formula  symmetry  functional  remark  ΔE_f [eV/atom]
rhombohedral Os5Ru4As6  R3  DFT (PBEsol)  -  0.23
monoclinic ZrVO4  C2/m  HSE06 hybrid DFT  -  -3.08
AuSnBi  F-43m  DFT (PBEsol)  -  -0.08
hexagonal La6GaSn2  P-62m  r2SCAN meta-GGA  -  -0.65
Y2CF2  P-3m1  PET-MAD-S 1.6+D3(BJ) (machine-learned potential)  -  -2.78
Cu3V2O8  P21/c  HSE06 hybrid DFT  not the ground state; doubtful: it includes the strain energy of another functional's geometry  -1.67
orthorhombic Ta2VRu5  Pbam  DFT (PBEsol)  -  -0.31
orthorhombic IrCuAl2  Cmme  SevenNet-l3i5 (machine-learned potential)  -  -0.68
monoclinic Li4Ba2Cd4Si3Ge  Cm  DFT (PBEsol)  -  -0.36
CsCO3  R-3c  PBEsol+D3  doubtful: it includes the strain energy of another functional's geometry  -1.48
monoclinic Sc5GeSe5  C2/m  DFT (PBEsol)  -  -1.61
tetragonal BaIrRhP2  I-4m2  r2SCAN meta-GGA  -  -1.05
Ru4Sb3AsS4  P1  PET-OMAD-S (machine-learned potential)  -  -0.48
tetragonal SrBe2P2  I4/mmm  DFT-LDA  doubtful: it includes the strain energy of another functional's geometry  -0.76
Cs2PtF4Cl2  I4/mmm  SevenNet-0 (machine-learned potential)  -  -1.84
LiInSe2  R-3m  rev-vdW-DF2  doubtful: it includes the strain energy of another functional's geometry  -0.82
monoclinic Sr2AuAsO6  C2/m  DFT (PBEsol)  -  -1.75
monoclinic Zr5NbC5  C2/m  HSE06 hybrid DFT  -  -0.90
orthorhombic Hf2ZrTiN2  Amm2  HSE06 hybrid DFT  doubtful: it includes the strain energy of another functional's geometry  -1.30
orthorhombic Sc3InGaN5  Imm2  PET-MAD-S 1.6 (machine-learned potential)  -  -1.32
trigonal Ti3Re8Al  P3m1  DFT (PBEsol)  -  -0.12
rhombohedral Cd5SSe3Te  R3m  DFT (PBEsol)  -  -0.53
orthorhombic Hf5ZrC3N3  Amm2  SCAN  doubtful: it includes the strain energy of another functional's geometry  -1.60
tetragonal V7Sn  I4/mmm  HSE06 hybrid DFT  doubtful: it includes the strain energy of another functional's geometry  -0.10